Q: What does RPBE//r2SCAN+rVV10 give for the reaction Ge-O-H* + Hf(NMe2)4 → Ge-O-Hf(NMe2)3* + HNMe2 (next cycle's ligand exchange; following O-H* + GeCl4 → O-GeCl3* + HCl and then O-GeCl3* + H2O → O-GeCl2(OH)* + HCl and then O-GeCl2(OH)* + H2O → O-GeCl(OH)2* + HCl and then O-GeCl(OH)2* + H2O → O-Ge(OH)3* + HCl; the grafted Ge is bonded to one O of the surface) on α-cristobalite SiO2(101) with 4.9 single silanols per nm² (1.63 nm² cell) (remark: not checked against measurements; other bonds change too)?
A: The reaction energy with both reactants and products at infinite separation is -0.27 eV.

Q: What does r2SCAN+rVV10//rev-vdW-DF2 give for the dissociation of Al(N(CH₃)₂)Br* into Al(N(CH₃)₂)* and Br* on Al/Sc-terminated Al₃Sc(111) (remark: this method puts whole depositions too far uphill)?
A: The reaction energy with each species adsorbed separately is 0.15 eV.

Q: What does RPBE//rev-vdW-DF2 give for O loss from adsorbed MoO₂(NH₂) to give MoO(NH₂)* and O* on β-Mo₂N(001) with Mo/N termination (remark: this method puts whole depositions too far uphill)?
A: The reaction energy with each species adsorbed separately is 0.48 eV.

Q: What does rev-vdW-DF2 give for breakdown of CCCC already adsorbed on ruthenium (0001) into CCC* and adsorbed C (remark: not checked against measurements)?
A: The reaction energy with each species adsorbed separately is -0.69 eV.

Task: estimate the optB88-vdW//rev-vdW-DF2 result for the reaction HCl* + O* → OH* + Cl* on Si-terminated Mo3Si(110) (remark: not checked against measurements).
Answer: reaction energy with each species adsorbed separately -0.90 eV

Task: estimate the optB88-vdW//rev-vdW-DF2 result for decomposition of surface-bound Ir(cyclo-CCHCHCHCH)(CO)₂ to adsorbed Ir(CO)₂ and adsorbed cyclo-CCHCHCHCH on iridium (211) (remark: this method puts whole depositions too far uphill).
Answer: reaction energy with each species adsorbed separately 0.12 eV

Task: estimate the RPBE//rev-vdW-DF2 result for the reaction cyclo[CH₂CH₂CH₂CHCH]* → cyclo[CH₂CH₂CHCHCH]* + H* on Si-terminated NbSi₂(10-12) (remark: not checked against measurements).
Answer: reaction energy with each species adsorbed separately 0.07 eV

Q: What does optB88-vdW//rev-vdW-DF2 give for dissociation of adsorbed SiI₃N(CH₃)₂ into SiI₂N(CH₃)₂* and I* on Si-terminated TaSi₂(10-12) (remark: not checked against measurements; the surface itself rearranges)?
A: The reaction energy with each species adsorbed separately is -1.73 eV.

Q: What does rev-vdW-DF2//r2SCAN+rVV10 give for the reaction [C4H9S]* + Ru(EtCp)2 → EtCp* + [C4H9S]Ru(EtCp)* (Ru(EtCp)2 = bis(ethylcyclopentadienyl)ruthenium) at a full inhibitor layer of butanethiol (bound by BuSH + OH* → C4H9S* + H2O; 3.0 per nm²), less one molecule per cell, on hydroxylated m-ZrO₂(-111), bridging OH coverage 4.5 nm⁻² (slab cell with a surface area of 1.33 nm²) (remark: not checked against measurements; the separated products may be too high)?
A: The reaction energy to the fully separated products, referenced to the separated reactants is 2.80 eV.

Task: estimate the r2SCAN+rVV10 result for the reaction AcOH → C2H3O2* + H* (by C-H scission; AcOH = acetic acid) on W (110), bare (slab cell with a surface area of 1.13 nm²) (remark: not checked against measurements).
Answer: ΔE_r for forming the adsorbed products from the non-interacting reactants, with the surface annealed -2.24 eV

Task: estimate the rev-vdW-DF2//r2SCAN+rVV10 result for the reaction SiH2(NEt2)2 → SiH(NEt2)2* + H* (SiH2(NEt2)2 = bis(diethylamino)silane) at a full inhibitor layer of (dimethylamino)trimethylsilane (bound by SiMe3(NMe2) → SiC5H14N* + ½ H2; 2.0 per nm²) on bare Mo(110) (1.54 nm² cell) (remark: not checked against measurements; the inhibitors move aside, over an unknown barrier).
Answer: E(adsorbed products) − E(separated reactants) -1.25 eV

Q: What does ωB97M-V//r2SCAN+rVV10 give for the reaction O-H* + ZrCl4 → O-ZrCl3* + HCl (first ligand exchange) on hydroxylated wurtzite ZnO(10-10), with 3.0 terminal OH, 3.0 bridging OH and 3.0 H2O per nm² (1.34 nm² cell) (remark: not checked against measurements)?
A: The energy change from the separated reactants to the separated products, at the energetically preferred site found is -1.39 eV.

Q: What does optB88-vdW//rev-vdW-DF2 give for CNH* -> CN* + H* on δ-Ni₂Si(100) with Ni termination, in the b < a < c setting (remark: not checked against measurements)?
A: The reaction energy with each species adsorbed separately is -0.13 eV.

Task: estimate the rev-vdW-DF2 result for the reaction Co(acac)2* → Co(CH3C(O)CHC(CH2)O)(acac)* + H* on Al/Co-terminated CoAl(110) (acac: acetylacetonate) (remark: this method puts whole depositions too far uphill; the program warned about an electronic state).
Answer: reaction energy with each species adsorbed separately -0.65 eV

Q: What does rev-vdW-DF2 give for the reaction SiBr3I* → SiBr3* + I* on Si-terminated TiSi(210) (axes b < c < a) (remark: not checked against measurements)?
A: The reaction energy with each species adsorbed separately is -1.96 eV.

Q: What does optB88-vdW//rev-vdW-DF2 give for the breakup of surface-bound CH₃C into adsorbed CH₃ and a C adatom on the ruthenium/silicon-terminated (110) face of RuSi with the CsCl crystal structure (remark: not checked against measurements)?
A: The reaction energy with each species adsorbed separately is 0.89 eV.